Within rev-vdW-DF2, O-precovered Ir(111) (7.4 O per nm²) with adsorbed Ir(CH2CHCH2)3 (1.61 nm² of surface per periodic cell) (remark: this method missed its lab check on clean surfaces; it binds differently on the clean surface) is found to have an adsorption energy relative to that on the clean surface (positive = destabilized) of 0.06 eV.